DFT results

compound; space group; system; theory; remark; result; measured
Hg2Zn3Se2Te3; #160; (11-20)-oriented surface, 6.5 Å thick film; DFT (LDA); -; ionisation energy 5.43 eV; -
6R-TaS2; -; -; HSE06+D3(BJ); -; density of states within about 0.4 eV of the Fermi energy 0.442 states/eV per atom; -
LaNiCuSi2; I-4m2; (100) surface, 6.1 Å film; DFT-r2SCAN; -; theoretical energy band gap 0.00 eV; -
V5Si; #65; -; HSE12s; -; density of states within about 0.2 eV of the Fermi energy 0.523 states/eV per atom; -
Cd5HgS4Te2; #1; sulfur-site arsenic (As_{S}) (site 3 of 4), site fraction 1/16; DFT-r2SCAN; -; substitutional energy 2.06 eV; -
C11b Cr2Al; I4/mmm; W substituting for Cr, 1 in 18; DFT-r2SCAN; -; density of states within about 0.4 eV of the Fermi energy 0.717 states/eV per atom; -
BaPbZr2O6; #146; -; r2SCAN+rVV10; -; theoretical energy band gap 3.57 eV; -
Sc5MnCu4; #123; (110)-oriented surface, 9.0 Å thick film; DFT-HSE06; doubtful; net spin moment 0.27 μB per atom; -
Y5Ir4Ni; P4/mmm; (110) surface, 9.4 Å film; DFT-PBEsol; -; E_vac − EF 3.58 eV; -
Hf2CoNi6; #12; (001)-oriented surface, 11.9 Å thick film; optPBE-vdW; -; E_vac − EF 5.05 eV; -
MgYSc4Se8; R3m; neutral Se vacancy (next to 4 Sc), 28-atom cell; DFT-r2SCAN; -; "average outward displacement of the defect's nearest neighbors -0.072 angstrom; displacement d_max of the most displaced host atom 0.270 angstrom"; -
LaAuSi; #194; neutral silicon vacancy defect (Vac_{Si}), 24-atom host supercell; DFT-HSE06; -; density of states within about 0.4 eV of the Fermi energy 0.471 states/eV per atom; -
MAX-phase Ti2GaC; -; gallium-site lithium (Li_{Ga}), site fraction 1/8; MS-PBEl; doubtful: it includes the strain energy of another functional's geometry; substitutional energy 2.04 eV; -
Y2Ag; #189; -; WC; -; density of states within about 0.4 eV of the Fermi energy 0.982 states/eV per atom; -
Sc3CoZn2; #123; -; DFT-HSE06; -; "density of states within about 0.4 eV of the Fermi energy 0.487 states/eV per atom; spin polarization around the Fermi energy 10.68 %; largest on-site spin moment 1.653 Bohr magnetons"; -
ZnGa2Po2Te2; #5; -; PET-MAD-S 1.6 (machine-learned potential); -; mean atomic volume 31.7 Å³/atom; -
Ca2Pd2Cu; #12; palladium-site platinum (Pt_{Pd}), site fraction 1/12; DFT-HSE06; -; substitutional energy -0.42 eV; -
Pd3Au2In2Sn; #160; palladium-site platinum (Pt_{Pd}) (next to 4 Au, 4 In and 3 Pd), with 8.33% platinum; DFT-PBEsol; -; density of states within about 0.4 eV of the Fermi energy 0.346 states/eV per atom; -
Pd4Cu3Sn2; #12; -; DFT-r2SCAN; -; incompressibility 155 GPa; -
CuInSe2; #121; -; LDA+U; -; average electron effective mass 0.17 m_0; CuInSe2 (I-42d): electron mass 0.09 m_e (n-type)
Hf2Ta3Mo3C8; #1; neutral tantalum vacancy defect (Vac_{Ta}) (site 3 of 3), 32-atom host supercell; DFT (LDA); doubtful: the cells may differ in a second way, such as a distortion that only some of them made, so their differences needn't come from the stated change; density of states within about 0.4 eV of the Fermi energy 0.276 states/eV per atom; -
BaMg2AgGa; I4mm; neutral Ag-on-Ga antisite, 25-atom cell, from the pure elements; DFT-HSE06; doubtful: it includes the strain energy of another functional's geometry; ΔEf 0.45 eV; -
Ti5Co4Cu; #123; (110)-oriented surface, 8.3 Å thick film; EAM (force field); -; surface energy 1.68 J m⁻²; -
La3Ni3Ge2; #63; (110)-oriented surface, 7.8 Å thick film; BEEF-vdW; -; density of states within about 0.2 eV of the Fermi energy 0.737 states/eV per atom; -
BaScAu; #129; (100)-oriented surface, 14.5 Å thick film; BEEF-vdW; -; density of states within about 0.2 eV of the Fermi energy 1.514 states/eV per atom; -
Au2Cu2Sn; #127; neutral gold vacancy defect (Vac_{Au}), 30-atom supercell, referenced to the pure elements; DFT-PBEsol; doubtful; ΔEf 0.95 eV; -
Nb4Co3RuAl2; #5; -; DFT-r2SCAN; -; mean atomic volume 14.8 Å³/atom; -
TaW2MoS8; Cm; neutral Mo-on-W antisite (site 2 of 2), 24-atom cell, from the pure elements; DFT-r2SCAN; doubtful: it includes the strain energy of another functional's geometry; ΔEf -0.21 eV; -
Na4SnSe4; #114; -; DFT-PBEsol; -; mean atomic volume 26.6 Å³/atom; -
Sc2Hf2Ir3; #166; iridium-site palladium (Pd_{Ir}) (11-fold site), site fraction 1/21; DFT-r2SCAN; -; density of states within about 0.4 eV of the Fermi energy 0.335 states/eV per atom; -
Ga6AsSb5; #146; gallium-site aluminum (Al_{Ga}) (site 4 of 4), site fraction 1/12; vdW-DF2; doubtful: it includes the strain energy of another functional's geometry; substitutional energy -0.43 eV; -
Pd2AsTe; #14; (010)-oriented surface, 6.4 Å thick film; DFT-HSE06; -; density of states within about 0.2 eV of the Fermi energy 0.408 states/eV per atom; -